crystal, symmetry, case, method, remark, median MFP of heat-carrying phonons [nm], median phonon group velocity (heat-carrying modes) [km s⁻¹], median τ of heat-carrying phonons [ps]
ZnInGaTeSe3, P1, at 300 K, r²SCAN+rVV10, -, 89, 1.9, 42
Ca3Ce2ZrN6 (calcium cerium zirconium nitride), #12, 300 K, r2SCAN, -, 43, 3.8, 9.7
AgGaGeSe4, I-4, at 300 K, r²SCAN+rVV10, -, 53, 1.6, 28
MgInGaF6 (magnesium indium gallium fluoride), #149, 300 K, r2SCAN, -, 1.9, 1.7, 1.1
In2SnTeO8, #65, 600 K, r2SCAN, -, 26, 3.5, 7.3
double perovskite Ca2FeOsO6, -, 600 K, r²SCAN+U, -, 15, 3.3, 3.7
CoCr2Se4, C2/m, at 600 K, r2SCAN, -, 9.6, 2.5, 3.5
Mg2TiSiN4, #31, 600 K, r2SCAN, -, 56, 4.8, 11
TiAl3-type VPd3, -, 300 K, r2SCAN, -, 13, 2.3, 5.3
LaBiO4 (lanthanum bismuth oxide), #15, 600 K, r2SCAN, -, 12, 2.4, 4.5
GaSiTe, #166, 600 K, r²SCAN+rVV10, -, 64, 2.2, 35
PtSeS, #11, 600 K, r²SCAN+rVV10, -, 58, 2.7, 17
Li6TeO6, #148, 300 K, r2SCAN, -, 24, 4.6, 4.7
GdBi2AuO6 (gadolinium bismuth gold oxide), #10, 300 K, r2SCAN, -, 37, 2.1, 16
Ti3SnO8 (titanium tin oxide), #3, 300 K, r2SCAN, -, 40, 3.8, 8.7
hexagonal Sb2Te, P-3m1, at 600 K, r²SCAN+rVV10, "Its ground state's k-mesh showed a gap that its calculated bands lack, so these runs had an insulator's smearing and k-points, and their numbers may be far off", 5.3, 1.3, 4.1
Bi2CuIrO8 (bismuth copper iridium oxide), #65, 600 K, r2SCAN, -, 11, 2.7, 3.7
TiSn9O20, C2/m, at 300 K, r2SCAN, -, 74, 3.7, 19
Na2NiO2 (sodium nickel oxide), #36, 300 K, r²SCAN+U, -, 15, 3.8, 3.2
ilmenite-type MnGeO3, R-3, at 300 K, r²SCAN+U, -, 54, 3.9, 12
α-NaFeO2, #166, 600 K, r²SCAN+U, -, 8.0, 3.9, 1.9
stannite-type Cu2ZnSiSe4, -, 300 K, r2SCAN, -, 180, 2.4, 54
PtGaTaO6 (platinum gallium tantalum oxide), #102, 300 K, r2SCAN, -, 94, 3.1, 25
BaLa2PdO5 (barium lanthanum palladium oxide), #127, 300 K, r2SCAN, -, 5.8, 2.3, 3.3